Calculated properties

We ran vdW-DF-C09 on zinc germanium nitride (ZnGeN2) (space group No. 166) and found that its hole mass (harmonic mean over directions) is 0.613 m_e.

When zinc blende silicon carbide (uniaxial [110] strain of +2.4%, laterally clamped) is calculated with GFN1-xTB (tight binding), the hole mass (harmonic mean over directions) is 0.730 m_e, the energy relative to the unstrained cell is 8.070 meV/atom and the uniaxial stress, positive in tension is 9.378 GPa. When unstrained SiC (3C, F-43m) is measured, the hole mass is 0.45 m_e.

When Al2AsGaP2 (space group No. 156) ((0001) plane strained biaxially by +3%, remaining dimensions unchanged) is calculated with GLLB-SC, the hole mass (harmonic mean over directions) is 0.317 m_e.

When Pb2SnSSe2 (space group I4mm) is calculated with r2SCAN, the hole mass (harmonic mean over directions) is 0.255 m_e.

When AlBP2 (space group No. 156) (biaxial ε∥ = -1%, (11-20) plane) is calculated with r2SCAN, the hole mass (harmonic mean over directions) is 0.416 m_e.

We ran vdW-DF-C09 on HfPtSi (space group F-43m) (-1.2% biaxial strain in the (001) plane) and found that its hole mass (harmonic mean over directions) is 0.451 m_e, its energy relative to the unstrained cell is 3.829 meV/atom and its mean in-plane stress, positive in tension is -2.741 GPa.

We ran r²SCAN+rVV10 on InAlN2 (indium aluminum nitride) (space group No. 160) ((0001) plane strained biaxially by +3%, remaining dimensions unchanged) and found that its hole mass (harmonic mean over directions) is 0.362 m_e.

We ran vdW-DF-cx on GaAlP2 (gallium aluminum phosphide) (space group No. 160) (cell parameters taken from GaAlAs2) and found that its hole mass (harmonic mean over directions) is 0.214 m_e.

We ran LDA on Sr3CaZn2N4 (strontium calcium zinc nitride) (space group No. 38) (remark: doubtful) and found that its hole mass (harmonic mean over directions) is 0.750 m_e.

When AlBN2 (space group P-4m2) (+2% biaxial strain in the (110) plane) is calculated with r2SCAN, the hole mass (harmonic mean over directions) is 0.683 m_e, the energy relative to the unstrained cell is 9.245 meV/atom and the mean in-plane stress, positive in tension is 9.119 GPa.

We ran LDA on wurtzite zinc telluride (at 3 gigapascals) and found that its hole mass (harmonic mean over directions) is 0.227 m_e. Measurements on ZnTe (zincblende, F-43m) at ambient pressure find a hole mass of 0.65 m_e (300 K).

When CsAu (space group Pm-3m) (+2.4% biaxial strain in the (110) plane) is calculated with RPBE+D3, the hole mass (harmonic mean over directions) is 0.340 m_e, the energy relative to the unstrained cell is 1.897 meV/atom and the mean in-plane stress, positive in tension is 0.278 GPa.

We ran PBE on Cs2NaYBr6 (cesium sodium yttrium bromide) (space group No. 225) (cell parameters taken from Cs2NaYCl6) (remark: doubtful) and found that its hole mass (harmonic mean over directions) is 1.085 m_e.

When zinc-blende GaP (space group F-43m) (at 0.5 GPa) is calculated with PBE, the hole mass (harmonic mean over directions) is 0.215 m_e. In the lab, GaP (F-43m) at ambient pressure shows a hole mass of 0.5 m_e (298 K).

We ran WC on zinc blende cadmium sulfide (space group No. 216) and found that its hole mass (harmonic mean over directions) is 0.264 m_e. In the lab, CdS (phase not stated) shows a hole mass of 0.8 m_e (weighted average).

We ran LDA on w-boron nitride (space group No. 186) and found that its hole mass (harmonic mean over directions) is 0.696 m_e.

When aluminum nitride (AlN) (biaxial ε∥ = -1%, (0001) plane) is calculated with GLLB-SC, the hole mass (harmonic mean over directions) is 0.763 m_e.

We ran SCAN on Al2PSb (space group P-4m2) (at 4 GPa) and found that its hole mass (harmonic mean over directions) is 0.262 m_e.

When KMgH3 (space group Pm-3m) (-2.25% uniaxial strain along [111], other dimensions held) is calculated with PBE, the hole mass (harmonic mean over directions) is 0.703 m_e.

We ran r2SCAN on Al2As2GaP (space group No. 119) and found that its hole mass (harmonic mean over directions) is 0.252 m_e.

We ran PBE on lithium arsenide (Li3As) (space group No. 194) (cell parameters taken from Li3P) and found that its hole mass (harmonic mean over directions) is 0.525 m_e.

We ran AM05 on zinc-blende BeSe (space group F-43m) and found that its hole mass (harmonic mean over directions) is 0.355 m_e.

When calcite calcium carbonate is calculated with r2SCAN, the hole mass (harmonic mean over directions) is 2.634 m_e.

We ran revPBE+D3(BJ) on α-aluminum hydride (at 10 gigapascals) and found that its hole mass (harmonic mean over directions) is 0.736 m_e.